Simulation summary

A (100)-oriented surface of NbRh5 [Cmmm, #65] (t_film = 5.7 Å) was studied in r²SCAN, where its specific surface energy equals 2.82 J/m^2. Within PBEsol, a neutral Se self-interstitial in Sc6BSe5 [C2/m, #12] (36-site supercell) is found to have an electronic DOS in a window of about ±0.4 eV centered on the Fermi energy of 0.398 states/eV per atom. Within HSE06, a substitutional As impurity at the Te site (site 4 of 4) in a sheet of ZrTiSe2Te2 (on 1 of 12 sublattice sites) is found to have an electronic DOS in a window of about ±0.4 eV centered on the Fermi energy of 0.106 states/eV per atom. Within r²SCAN, a substitutional vanadium impurity at the W site in RbWCl6 [R-3m, #166] (on 1 of 4 sublattice sites) is found to have an a of 9.521 Å, a cell parameter along the c axis of 8.634 Å, an avg. dopant–NN distance (6 neighbors) of 2.321 Å and a relative variation of the volume per atom of -0.256 %. A neutral missing Hf atom (site 3 of 3) in Hf3ZrSb2As2 [P3m1, #156] (32-site supercell) was studied in HSE06, where its electronic DOS in a window of about ±0.4 eV centered on the Fermi energy equals 0.346 states/eV per atom. Within rev-vdW-DF2, substitutional Ru (site 2 of 2) in 4H-Ge [P63/mmc, #194] (on 1 of 32 sublattice sites) (remark: doubtful: it includes the strain energy of another functional's geometry) is found to have a substitution energy of 1.42 eV. Within r2SCAN+SOC, a (110)-oriented surface of L10 CoNi [P4/mmm, #123] (t_film = 6.9 Å) is found to have an electronic DOS in a window of about ±0.2 eV centered on the Fermi energy of 0.925 states/eV per atom, a highest spin moment of any atom of 2.083 μ_B and a maximum absolute site-resolved orbital moment m_orb of 0.086 μ_B. Within PBEsol, a (100)-oriented surface of LuBiO4 [P21/c, #14] (t_film = 7.6 Å) is found to have a specific surface energy of 1.12 J/m^2.